First-principles data

According to r2SCAN+rVV10, rock salt-type Al$_{0.67}$Sc$_{0.33}$N:Ca,Ti (8.33% Ca, 8.33% Ti, relative to all cations) (zero stress, one Al$_{24}$Sc$_{16}$Ti$_{4}$Ca$_{4}$N$_{48}$ special quasirandom structure (SQS)) has an average effective coordination number of Ti of 5.7, a d$_{mean}$(Ti), bond length of 2.080 Å, an average effective coordination number of N of 5.4 and a d$_{mean}$(N), bond length of 2.115 Å.